1. ordered Cd0.25Hg0.25Zn0.5Se (I-4, #82): DFT-r2SCAN enthalpy of formation -0.67 eV atom⁻¹
2. ordered Ba0.25Sr0.75C2 (C2, #5): r²SCAN+D3(BJ)-ATM (remark: doubtful: it includes the strain energy of another functional's geometry) enthalpy of formation -0.19 eV atom⁻¹
3. MgTa2C (P63/mmc): DFT-r2SCAN enthalpy of formation -0.37 eV atom⁻¹
4. BaMg4Pb2Si (P4/mmm): SCAN+rVV10 enthalpy of formation -0.38 eV atom⁻¹
5. ordered SiTe1.5S0.5 (Cm, #8): r²SCAN+D4 enthalpy of formation -0.22 eV atom⁻¹
6. ordered Mg0.5Hg0.25Zn0.25Te (I-42m, #121): MACE-MPA-0 (machine-learned potential) enthalpy of formation -0.61 eV atom⁻¹
7. Re3Sn (Pm-3n): LAK enthalpy of formation 0.71 eV atom⁻¹
8. MgAg2SnSSe3 (Cm, #8): MACE-MPA-0 (machine-learned potential) enthalpy of formation -0.51 eV atom⁻¹
9. PbSnSeS (C2/m, #12): DFT-PBEsol enthalpy of formation -0.50 eV atom⁻¹
10. V2W3C5 (Amm2): AM05 (remark: doubtful: it includes the strain energy of another functional's geometry) enthalpy of formation -0.16 eV atom⁻¹
11. K2SnMg2Te4 (C2/m): PET-OMat-S (machine-learned potential) enthalpy of formation -0.84 eV atom⁻¹
12. TiZr2S3Se3 (P3m1, #156): HSE06+D3(BJ) (remark: doubtful: it includes the strain energy of another functional's geometry) enthalpy of formation -1.57 eV atom⁻¹